First-principles data

Q: What does rev-vdW-DF2 give for subsurface F_i at the Si-terminated C49-TiSi2(021) surface (axes a < c < b, the most weakly bound atom of an adsorbed layer of 4.9 F atoms/nm² (4 per cell), with the others left on the surface, most stable site 2.37 to 4.73 Å deep) (remark: this method missed its lab check on pure metals; the real surface would probably be partly covered by its own adatoms)?
A: The E − E(F on surface) is 3.98 eV.

Task: estimate the rev-vdW-DF2 result for atomic fluorine occupying a subsurface interstice of cobalt/silicon-terminated CoSi2(110) (weakest-bound of 4 F_ads per cell (4.9 nm⁻²) taken to its lowest-energy site with depth between 2.15 and 4.3 Å, the rest remaining F_ads) (remark: this method missed its lab check on pure metals; metastable, as a structure with another adatom moved lies lower).
Answer: E − E(F on surface) 3.24 eV

Task: estimate the BEEF-vdW on rescaled rev-vdW-DF2 geometries result for F at a subsurface interstitial site of the CsCl-structured RuSi(110) surface terminated by both Ru and Si (weakest-bound of 4 F_ads per cell (5.5 nm⁻²) taken to its lowest-energy site with depth between 2.15 and 4.3 Å, the rest remaining F_ads) (remark: the same calculation in rev-vdW-DF2 missed its lab check on pure metals; a host atom moved far off its site; metastable, as a structure with a displaced host atom lies lower; reference state: metastable, as a structure with another adatom moved lies lower).
Answer: E − E(F on surface) 4.60 eV

Task: estimate the RPBE on rescaled rev-vdW-DF2 geometries result for subsurface interstitial F under the Si-terminated TaSi2(10-12) surface (the most weakly bound atom of an adsorbed layer of 4.9 F atoms/nm² (5 per cell), with the others left on the surface, most stable site up to 2.15 Å deep) (remark: the same calculation in rev-vdW-DF2 missed its lab check on pure metals; a host atom moved far off its site).
Answer: E − E(F on surface) 3.63 eV